Calculated properties

| formula | case | theory | remark | shortest bond from adsorbate H to surface W [Å] |
|---|---|---|---|---|
| GeH4 on p(2×1)-O/W(110), 0.5 ML O in threefold hollows | intact molecule, surface coverage 0.88 nm^-2 | rev-vdW-DF2 | at best metastable, as a reacted form is lower in r2SCAN+rVV10 | 1.95 |